DFT results

Ti3N4 (R-3m) by PET-OMat-S (machine-learned potential) -> lowest optical-branch frequency at the BZ center (negative for an imaginary mode) -149.3 cm^-1